First-principles data

Compound; System; Functional; Remark; Result
Ge(100)-(2×1):H with one H per dimer atom; etch step (*Ge)2(*GeH)GeH + H2O(g) → (*Ge)2(*GeH)Ge(OH) + H2(g) (H2O replacing H), A_cell = 1.28 nm²; r²SCAN+rVV10; this method missed its lab check on barriers; "ΔE‡ relative to the adsorbed reactants 1.86 eV; TS energy relative to isolated reactants 1.59 eV; backward activation energy Ea,b (adsorbed products as reference) 1.66 eV; effective activation energy Ea,eff (largest rise from any state to any subsequent state, desorption included) 1.86 eV"
α-cristobalite SiO2(101) surface with 4.9 single silanols/nm²; etch step (*O)3Si(CH3) + HF(g) + H2O(g) → (*O)2SiF(CH3) + *OH + H2O(g) (HF breaking the Si-O back bond, with H2O as the proton's relay), A_cell = 1.63 nm²; RPBE//r²SCAN+rVV10; r2SCAN+rVV10 missed its lab check on barriers; "ΔE‡ relative to the adsorbed reactants 1.95 eV; TS energy relative to isolated reactants 1.19 eV; Ea,rev (from an intermediate) 0.06 eV"
Si(001)-(2×1):H surface with SB steps of the rebonded type, bare only at the reaction site; reaction GeH4(g) → GeH3* + H* (dissociative adsorption) at two neighbouring rebonded atoms at a step's foot (bare Si and bare Si), in-plane supercell area 4.73 nm²; r²SCAN+rVV10; this method missed its lab check on barriers; "forward reaction barrier from the adsorbed state 0.08 eV; ETS relative to separated reactants -0.07 eV; effective energy barrier (largest climb from any state to any later state on the path) 0.08 eV"
clean TiN(100); "reaction Ru(dmbd)(CO)3 → Ru(dmbd)(CO)2* + CO* (Ru(dmbd)(CO)3 = tricarbonyl(2,3-dimethylbutadiene)ruthenium) at a full inhibitor layer of 3-hexyne (bound by hexyne → C6H9* + ½ H2; 2.8 per nm²), in-plane cell area 1.78 nm²"; rev-vdW-DF2//r²SCAN+rVV10; "not checked against measurements; an unconfirmed saddle; its electronic state is in doubt"; transition-state energy relative to the adsorbed state 2.32 eV